Computed values

Pt₆IrMn (I4/mmm, No. 139), +1.2% (001) biaxial strain by PET-OMat-S (machine-learned potential) => volume 15.5 Å³/atom
rock-salt cadmium(II) oxide, +1% (110) biaxial strain by WC => density of states within about 0.2 eV of the Fermi level 0.226 states/eV per atom, mean Fermi velocity 2.259 10⁵ m/s, energy relative to the unstrained cell 1.856 meV/atom, mean in-plane stress, positive in tension 2.306 GPa